DFT results

| Formula | Symmetry | Theory | Theoretical lowest direct band-gap energy E_dir [eV] |
|---|---|---|---|
| Zn4GaAlO7 | P63/mmc | LDA | 1.315 |